[MACE-MPA-0 (machine-learned potential)] TiSiO4 (titanium orthosilicate) (P-3m1, No. 164) (remark: without LO-TO splitting): highest zone-center phonon = 1086 cm⁻¹